Computed values

Within r²SCAN, VCrNi8 [P4/m] (-1.2% biaxial strain in the (001) plane) is found to have a near-Fermi-level density of states (DOS, window half-width ≈ 0.2 eV) of 1.236 states/eV per atom, an E(ε) − E(0) of 2.759 meV per atom and an average in-plane normal stress (+ tensile, − compressive) of -3.426 GPa.

Within HSE06, Ca2HgPb [Fm-3m] is found to have an average volume per atom of 29.0 Å³/atom.

Within PBEsol, NiAs-type titanium monosulfide (-1.6% biaxial strain in the (10-10) plane) is found to have a mean Fermi speed of 2.840 10⁵ m/s, an E(ε) − E(0) of 6.550 meV per atom and an average in-plane normal stress (+ tensile, − compressive) of -4.804 GPa.

Within r²SCAN, TaRhNiLi [I-4m2] is found to have a near-Fermi-level density of states (DOS, window half-width ≈ 0.2 eV) of 0.413 states/eV per atom and a mean Fermi speed of 4.809 10⁵ m/s.

Within r²SCAN, VPt3 [Pm-3m] (+2% uniaxial strain along [111], other dimensions held) (remark: doubtful) is found to have a mean Fermi speed of 2.913 10⁵ m/s.

ScTi2Al4 [I4/mmm] was studied in PBEsol+DMFT, where its theoretical band gap E_g equals 0.00 eV.

Within PBEsol, Mg2Zn2S3Te [P3m1] (at 4 GPa) is found to have a lowest zone-center optical phonon frequency (negative if imaginary) of 26.14 cm^-1.

Within PBEsol, Ba2Al7Ge [P-4m2] is found to have a formation energy from the elements of -0.27 eV per atom.